Calculations on Ti0.44Hf0.32Y0.24O1.88 glass with r²SCAN with HSE06's shift (remark: a learned potential made the glass) yield a calculated Tauc band gap of 4.31 eV and a refractive index (633 nm) of 2.193.